Calculated properties

Calculations on SiSn (space group P63mc) with MACE-MPA-0 (machine-learned potential) yield an energy relative to the P3m1 structure of 0.65 meV/atom.